Q: What does SevenNet-l3i5 (machine-learned potential) give for CsIrSe$_{2}$ in P-3m1, trigonal?
A: The atomic volume is 27 Å³ per atom.